Computed values

When TiGe (P63/mmc) is calculated with DFT-PBE, the V/N is 22 Å³/atom.
When Cd3Hg3S4Se2 (Cm) (+1.6% uniaxial deformation along [100]) is calculated with SevenNet-0 (machine-learned potential), the V/N is 28 Å³/atom.